[r²SCAN+rVV10] cubic TlIn3P4 [No. 215]: density = 5.39 g/cm³, energy above competing phases = 54 meV/atom, cohesive energy = 3.28 eV/atom
[r²SCAN+rVV10] rhombohedral ordered Sb2Te2.5Se0.5 [No. 166]: density = 6.25 g/cm³, energy above competing phases = -3 meV/atom, cohesive energy = 2.80 eV/atom
[r²SCAN] monoclinic Bi3S4Cl [No. 11]: density = 6.07 g/cm³, energy above competing phases = 5 meV/atom, cohesive energy = 3.03 eV/atom
[GGA-PBEsol] rhombohedral ScZrN2 [No. 166]: density = 5.94 g/cm³, energy above competing phases = 38 meV/atom, states at Fermi level = 0.21 per eV per atom